Task: estimate the r2SCAN+rVV10 result for LiAsSe2 in Pc, No. 7.
Answer: magnetization M 0.0 μ_B/atom

Task: estimate the HSE06+D3 result for Bi4As2S3 in C2/m, No. 12.
Answer: ΔE_f -0.2 eV atom⁻¹